Task: estimate the r2SCAN result for a Zn atom (bonded to 4 O at 2.00 to 2.01 Å) in a-InGaZnO4 obtained at a quenching rate of 270 K ps⁻¹ (melt-quench model no. 3, without defects) (remark: such values missed their lab check; a learned potential made the glass).
Answer: C_Q (e²qQ/h) of ⁶⁷Zn 16.1 MHz and electric-field-gradient (EFG) asymmetry η 0.37